First-principles data

compound; symmetry; system; theory; remark; result
LaMg₃Sb₅Se₆S₆; Cm; -; r2SCANh; -; "computed band gap with spin-orbit coupling 2.16 eV; density 4.27 g/cm³; energy above competing phases 45 meV/atom"
NaBiNb₄O₄F₁₆; C2; -; r2SCANh; -; "computed band gap with spin-orbit coupling 5.16 eV; density 4.17 g/cm³; energy above competing phases 42 meV/atom"
Li7Nb7WO24; R3; -; r2SCANh; -; "computed band gap with spin-orbit coupling 5.06 eV; density 4.70 g/cm³; energy above competing phases 45 meV/atom"
ZnRh₂Se₄; Fd3̄m; temperature: 600, carriers: electrons, doping: 19; r2SCAN's bands with HSE06's correction to the gap (with spin-orbit coupling); -; computed band gap with spin-orbit coupling 1.28 eV
TmTh₂Pt₂AgSn₃; P3m1; temperature: 300, carriers: holes, doping: 19; r²SCAN; 4f levels left out; computed band gap with spin-orbit coupling 0.30 eV
Ba₃Pb₃Ti₅GeO₁₈; Cm; -; HSE; -; computed band gap with spin-orbit coupling 3.33 eV
Be₂AsN₃; Imm2; temperature: 300, bands: hse06, carriers: holes, doping: 19; derived from HSE06 and from r2SCAN's bands fitted to HSE06's (with spin-orbit coupling); -; computed band gap with spin-orbit coupling 3.94 eV
Mg₃BiSb₅; I2₁2₁2₁; temperature: 900, carriers: electrons, doping: 19; r2SCAN's bands with HSE06's correction to the gap (with spin-orbit coupling); -; computed band gap with spin-orbit coupling 1.11 eV
GaSeCl; P-3m1; -; HSE06+D3; -; "computed band gap with spin-orbit coupling 3.14 eV; energy above competing phases 23 meV/atom"
CaTa₃ON₅; P3₁; -; HSE; -; "computed band gap with spin-orbit coupling 3.07 eV; energy above competing phases 73 meV/atom"
Al₂GeTe; I4̄2d; -; HSE06+D3; -; "computed band gap with spin-orbit coupling 1.40 eV; energy above competing phases 25 meV/atom"
CuGaGeSiAs₂P₂; P1; -; HSE; -; "computed band gap with spin-orbit coupling 0.99 eV; energy above competing phases 14 meV/atom"
TmY7Ac8O24; P1; -; HSE; 4f levels left out; computed band gap with spin-orbit coupling 5.18 eV
ordered Mg₀.₅Cd₀.₅SnO₃; R3; temperature: 300, bands: hse06, carriers: electrons, doping: 19; derived from HSE06 and from r2SCAN's bands fitted to HSE06's (with spin-orbit coupling); -; computed band gap with spin-orbit coupling 3.54 eV
La₂YTa₂SbO₁₂; C2/c; -; HSEsol; -; "computed band gap with spin-orbit coupling 5.13 eV; density 7.43 g/cm³; energy above competing phases 35 meV/atom"
HgTi₂O₅; P1̄; -; r2SCANh; -; "computed band gap with spin-orbit coupling 3.93 eV; energy above competing phases 16 meV/atom"